We ran r2SCAN+rVV10//rev-vdW-DF2 on the elementary step TiCl$_2$* → TiCl* + Cl* at the N/Ti-terminated (100) surface of TiN (remark: the same calculation in rev-vdW-DF2 missed its lab check; the saddle has no imaginary mode on a rigid slab) and found that its E$_a$ from the adsorbed reactant is 1.62 eV.
We ran r2SCAN+rVV10 with HSE06 band edges on interstitial Ru in monoclinic As2Se3 [P21/c] (in the growth that favours it most, with chemical potentials relative to the elements of -1.39 eV for Ru) (remark: a lower state may be missing; an unsure finite-size correction; not checked against measurements) and found that its formation energy at the VBM for charge state +4 is 1.51 eV.
We ran r2SCAN+rVV10 on a 3-monolayer WS$_2$ film with AbA–BcB–CaC stacking order (anion positions in capital letters, lowest atomic plane first) (remark: not checked against measurements) and found that its layer 2 contribution to the CBM (layers counted from the bottom) is 0.00 % and its layer 3 contribution to the CBM (layers counted from the bottom) is 0.00 %.
When the etch step *Ga + *AsH + HF(g) + HF(g) → *Ga-F + *AsH-H + HF(g) (HF splitting its H-F bond over Ga and AsH, with a second HF as the proton's relay) on GaAs(110), with one OH on each top Ga and one H on each top As (1.35 nm² cell) is calculated with rev-vdW-DF2//r2SCAN+rVV10 (remark: not checked against measurements; a better way to the gas may need less; the surface is metastable, as it has a lower form), the overall barrier including desorption (largest rise from any state to a later one) is 2.42 eV.
We ran r²SCAN on Zn-Hf co-doped wurtzite AlN with 8.33% Zn and 8.33% Hf on the cation sites ((0001) growth plane, -1% biaxial strain, one quasi-random Al$_{40}$Zn$_4$Hf$_4$N$_{48}$ simulation cell, free of domain walls) (remark: the same calculation in r2SCAN+rVV10 missed its lab check) and found that its piezoelectric strain coefficient d$_{33}$,f of a clamped thin film, normal to the film plane is 4.33 pm/V.
We ran transition-state theory on ωB97M-V//PBE0-D3(BJ) on the gas-phase reaction In(tBu)3 → InH(tBu)2 + Me2C=CH2 (remark: not checked against measurements) and found that its log10 of the first-order rate coefficient at the high-pressure limit, in s⁻¹, at 200 °C is -4.1, its log10 of the first-order rate coefficient at the high-pressure limit, in s⁻¹, at 300 °C is -1.1 and its log10 of the first-order rate coefficient at the high-pressure limit, in s⁻¹, at 400 °C is 1.0.
We ran PW6B95-D3(BJ)//ωB97X-D3(BJ) on the gas-phase RhCl(CO)$_2$ + SiH$_2$Cl$_2$ ligand-exchange product complex before dissociation into RhH(CO)$_2$ and SiHCl$_3$ (singlet state) (remark: not checked against measurements) and found that its enthalpy change from the free reactants at 298 K is -98.3 kJ mol⁻¹.
We ran r²SCAN on N at the Σ13 (31$\bar{4}$0) symmetric tilt grain boundary about [0001] in hcp Ru (energetically preferred site, 0.83 nm² of boundary area per solute atom) and found that its smallest N-Ru spacing around the N solute is 1.97 Å, its Bader charge of the N solute is -1.02 e and its Voronoi atomic volume of segregated N is 9.7 Å^3.
When the Rh(C$_2$H$_4$)(acac) surface species on the (211) facet of Rh (acac: acetylacetonate) is calculated with RPBE//rev-vdW-DF2 (remark: the same calculation in rev-vdW-DF2 missed its lab check), the formation energy relative to Rh(s), CH$_4$(g), H$_2$O(g) and H$_2$(g) is 8.33 eV.
When Si$_2$H$_6$ on the Sc/Si-terminated ScSi(010) surface (c < a < b setting) is calculated with rev-vdW-DF2 (remark: this method missed its lab check on binding energies), the adsorption Gibbs free energy ΔG$_{ads}$(T, p) at T = 200 °C and p = 10 Pa, harmonic approximation is -0.60 eV, the adsorption Gibbs free energy ΔG$_{ads}$(T, p) at T = 300 °C and p = 10 Pa, harmonic approximation is -0.33 eV and the adsorption Gibbs free energy ΔG$_{ads}$(T, p) at T = 400 °C and p = 10 Pa, harmonic approximation is -0.06 eV.
When Au grown pseudomorphically on Ag(110) (2 atomic layers) is calculated with r2SCAN+rVV10, the electron work function is 4.96 eV, the shortest bond from the contact layer to a substrate Ag atom is 2.91 Å, the q$_{Bader}$ per atom (first layer) is -0.12 e, the magnitude of the Hirshfeld spin moment per top-layer atom is 0.00 μ_B and the top-layer d-band center, ε$_d$ − E$_F$ is -3.53 eV.
When an adlayer of Cp on Si-terminated TaSi$_2$(10$\bar{1}$2) (lateral cell area: 1.53 nm²) is calculated with RPBE//rev-vdW-DF2 (remark: not checked against measurements), the adlayer formation energy per adsorbate at 4.6/nm², with gaseous CH$_4$ and H$_2$ as reference states is 7.39 eV, the adlayer formation energy per adsorbate at 5.2/nm², with gaseous CH$_4$ and H$_2$ as reference states is 7.62 eV and the adlayer formation energy per adsorbate at 5.9/nm², with gaseous CH$_4$ and H$_2$ as reference states is 7.94 eV.
We ran r2SCAN with HSE06 band edges on Sc-site Si (Si$_\text{Sc}$) in cubic Sc$_2$O$_3$ [Ia$\bar{3}$] (at the 24d position, 6 × O at ⟨d⟩ = 2.12 Å) (remark: a further charge may be stable; this method missed its lab check) and found that its most positive thermodynamically stable charge state is 1 e and its lowest stable defect charge state is -1 e.
We ran r2SCAN+rVV10 on anatase TiO2 with 1 Be for Ti and 1 O vacancy in 8 formula units (lowest arrangement found, stress-free, space group P1) (remark: not checked against measurements) and found that its smallest lattice constant is 3.714 Å, its intermediate lattice parameter is 3.794 Å, its max(a, b, c) is 9.562 Å, its volume per formula unit is 33.65 Å^3 and its maximum atomic displacement from ideal positions is 1.26 Å.
When a C atom (in C8H23N4Zr; bonded to H and N, and to 3 W of the surface) of reacted Zr(NMe2)4 (split into C8H23N4Zr (on W) and H (on W)) on uncovered (110) face of tungsten (0.88 nm⁻² coverage) is calculated with r2SCAN ΔSCF on r2SCAN+rVV10 geometries (remark: not checked against measurements; other products may be lower), the C 1s core-level shift with respect to C bound to 3 H and N in gaseous TDMAZ after adding the adsorbate-free surface's work function is -1.62 eV, the initial-state part of the C 1s shift (relative to C bonded to 3 H and N in gaseous Zr(NMe2)4, after adding the adsorbate-free surface's work function) is 2.12 eV and the final-state (screening) part of the C 1s shift (relative to C bonded to 3 H and N in gaseous Zr(NMe2)4, after adding the adsorbate-free surface's work function) is -3.74 eV.
We ran LDA on polar orthorhombic (Pca21) HfO$_2$ with Ca on 3.12% of the cation sites and compensating vacancies on 1.56% of the O sites ((111) thin film, in-plane biaxial strain 0%, one Hf$_{31}$CaO$_{63}$ quasirandom supercell, homogeneous ferroelectric switching along the polar/spacer layer-exchange path) (remark: not checked against measurements) and found that its energy of the polarization-reversed state with respect to the starting state, for a fixed dopant arrangement is 20.4 meV per formula unit and its spontaneous polarisation along c, taken as half the switched charge is 52.9 μC/cm².
When wz-GaN with a cation-site In concentration of 4.17% (fully relaxed Ga$_{46}$In$_2$N$_{48}$ supercell, one special quasi-random structure) is calculated with GGA-PBEsol (remark: the same calculation in r2SCAN+rVV10 missed its lab check), the high-frequency dielectric constant perpendicular to the c axis is 5.94 and the out-of-plane optical dielectric constant (parallel to c) is 6.14.
When the gas-phase reaction Ta(NtBu)(OMe)3 → Ta(NtBu)(OMe)2 + OMe is calculated with PBE0-D3(BJ) (remark: not checked against measurements), the BDE_298 is 453.6 kJ mol⁻¹ and the ΔrS(298 K, 1 bar) is 208 J/(mol K).
We ran B3LYP-D4/C-PCM with no outer waters on [Au(C$_2$O$_4$)(OH)]2- in aqueous media (linear, singlet, ligand bound by 1 carboxyl O; ligand, in any protonation state: oxalate) and found that its Au–O_carboxyl bond distance is 2.057 Å and its Au–OH distance is 2.012 Å.
When an O atom (bonded to 1 In, 2 Ga and 1 Zn; to 1 In and 2 Ga without the defect; 3.38 Å from the defect) at an O vacancy holding two H (charge +2; as one H on metal and a hydroxyl; the missing O was bonded to 1 Ga and 2 Zn; nearest metals Ga at 2.1 Å, Zn at 2.2 Å, Zn at 2.5 Å, Zn at 3.3 Å and Ga at 3.9 Å) in low-density a-InGaZnO$_4$ model with ρ = 5.53 g·cm⁻³ is calculated with r²SCAN (remark: such values missed their lab check; a learned potential made the glass), the oxygen-17 quadrupolar coupling C_Q is -2.62 MHz and the EFG asymmetry parameter η is 0.84.
We ran rev-vdW-DF2//r2SCAN+rVV10 on the reaction O(g) → O(surface) on MoS$_2$ monolayer with an O adatom density of 8.6 nm⁻² (A = 1.40 nm² per surface cell) (remark: not checked against measurements; a rebuilt layer, which a real surface needn't reach) and found that its average reaction energy from zero to this coverage is -4.26 eV.
We ran RPBE on WSi$_2$ (C11b), (103)[010] symmetric tilt GB, Sb on Si site (1 solute atom per 1.00 nm²) (remark: not checked against measurements) and found that its minimum segregation energy over all sites, relative to a substitutional site in bulk WSi$_2$ (negative if bound) is -0.53 eV.
We ran r²SCAN on Re on Si's site in β-Si3N4 [P63/m] (net spin 1 μB at charge -2 and 0 μB at charge -3) (remark: one charge is never the lowest (negative U); such values missed their lab check) and found that its E$_{rel}$ (q = -2, from the q = -3 geometry) is 0.82 eV, its HR factor, q = -2, starting at the q = -3 geometry is 20, its effective vibrational energy ħΩ of the charge -2 state along the -2/-3 configuration coordinate is 33 meV, its E$_{rel}$ (q = -3, from the q = -2 geometry) is 0.82 eV, its HR factor, q = -3, starting at the q = -2 geometry is 20 and its effective vibrational energy ħΩ of the charge -3 state along the -2/-3 configuration coordinate is 33 meV.
When the reaction pyridine → C5H4N* + H* (by C-H scission) on W native oxide, modeled as a-WO$_3$ with 4.1 OH/nm² (slab cell with a surface area of 1.46 nm²) is calculated with r2SCAN+rVV10 (remark: not checked against measurements; one patch of a glass that a learned potential made), the ΔE$_r$ for forming the adsorbed products from the non-interacting reactants is 0.41 eV.
When B on Si's site next to interstitial H in alpha-quartz SiO2 [P3221] (charge 0, C1 symmetry, local vibrational mode: the 4th highest of 7, a bend or wag of H across its bond to O, in a phonon gap) is calculated with r²SCAN, the kinetic energy distribution (KED) fraction for the H atom in the defect is 0.72, the fraction of the mode's kinetic energy on a nearby Si atom is 0.12, the fraction of the mode's kinetic energy on one O atom 0.97 Å from the defect H atom is 0.07 and the vibration angle of the defect's H atom with respect to the c-axis is 76 deg.
When a single gas-phase pair of neutral K and In atoms (most stable electronic state found, E = 0 for the dissociated atoms) is calculated with scalar-relativistic r2SCAN (remark: not checked against measurements), the interatomic potential energy U(r) at r = 0.25 Å is 9686.2 eV, the interatomic potential energy U(r) at r = 0.3 Å is 6454.4 eV, the interatomic potential energy U(r) at r = 0.35 Å is 4355.7 eV, the interatomic potential energy U(r) at r = 0.4 Å is 3057.5 eV, the interatomic potential energy U(r) at r = 0.45 Å is 2219.1 eV and the interatomic potential energy U(r) at r = 0.5 Å is 1655.2 eV.
When zinc blende AlN with B on 8.33% of the cation sites and Lu on 8.33% of the cation sites (stress-free, one quasi-random Al40B4Lu4N48 cell) is calculated with GGA-PBEsol (remark: the same calculation in HSE06 missed its lab check), the computed bandgap energy (counting any defect levels) is 2.74 eV.
We ran GGA-PBEsol on Cu at the Σ13 (431)[-111] symmetric tilt grain boundary in bcc Mo (one solute atom per 1.01 nm²) (remark: the same calculation in r2SCAN missed its lab check) and found that its min E$_{seg}$ vs. substitutional solute in bulk Mo (E$_{seg}$ < 0: segregation favored) is -0.68 eV.
We ran r²SCAN on Zn at the coincidence interface of Cu(111) with Ru(0001) (one solute atom per 0.72 nm², matched at 13:12 surface cells, rotated by 16.1°, Ru strained by -2.7% and -2.7%) (remark: not checked against measurements; an idealized interface, with no sites tried inside the Ru) and found that its min E$_{seg}$ vs. substitutional solute in bulk Cu (E$_{seg}$ < 0: segregation favored) is -0.14 eV.
When 4-atom platinum cluster on the (111) surface of platinum (unreacted with the surface) is calculated with RPBE (remark: the same calculation in r2SCAN+rVV10 missed its lab check), the energy of the heaped or upright form less the flat-lying form is 0.25 eV.
We ran r2SCAN+rVV10//PBE0-D3(BJ) on the gas-phase reaction CH3C(CH3)NH → CH3C(CH3)N + H (remark: not checked against measurements) and found that its ΔH_298K of reaction is 359.1 kJ mol⁻¹.
We ran ωB97X-D3(BJ) on gaseous AlH(OtBu)⁻ (singlet, anion of: (tert-butoxo)hydridoaluminium) and found that its r(Al-H) (center to ligand) is 1.728 Å, its Al–O separation is 1.790 Å and its θ(H–Al–O) is 99 deg.